Simulation summary

formula & space group & case & functional & density of states within about 0.4 eV of the Fermi level [states/eV per atom] \\
\hline
Sc12TiIn3 & P4/mmm & neutral Sc-on-In antisite (site 2 of 2), 32-atom cell & DFT-r2SCAN & 1.371 \\
Sr2MgCu3As4 & P-4m2 & Al substituting for As (site 2 of 3), 1 in 16 & vdW-DF-cx & 0.189 \\